Calculated properties

[r²SCAN] Cl substituting for Al at the Σ5 (310)[001] symmetric tilt grain boundary in L1_2-Al3Sc, Al-site substitution at the loosest site, GB area per solute 1.06 nm² (remark: not checked against measurements): segregation energy from a substitutional site in bulk Al3Sc (negative if bound) = -1.77 eV